Formula; Case; Method; Remark; Total electron impact ionisation cross-section at 200 eV [Å²]; Total electron impact ionisation cross-section at 500 eV [Å²]; Total electron impact ionisation cross-section at 1000 eV [Å²]
gaseous WF4Cl2; name: dichlorotetrafluorotungsten; binary-encounter-Bethe (BEB) theory on G0W0 levels//ωB97X-D3(BJ); not checked against measurements; 12.7; 7.96; 4.97